Computed values

Within DFT-r2SCAN, the O-decorated Σ3(111)/[1-10] coherent twin GB in fcc-Cu (boundary loaded with 1.51 solute atoms per nm²) (remark: this method missed its lab check) is found to have a min. E_seg, E(most stable segregation site) − E(most stable site in bulk Cu) of -0.09 eV.